Computed values

| Compound | Space group | Case | Method | Remark | Computed band gap [eV] |
|---|---|---|---|---|---|
| NbZn2Mg | P4/mmm | on the lattice of NbZn2Al | HSE | - | 0.00 |
| Rb2HCl | P4/mmm, no. 123 | - | GW (G0W0 from r²SCAN) | - | 5.87 |
| ordered Cd0.5Zn0.5SnSb2 | I-4, no. 82 | 4.5 GPa | r²SCAN0 | - | 1.52 |
| PN | C2/m | - | LDA | doubtful: it relaxed to a cell whose proportions differ from the given one's by over 8% | 1.56 |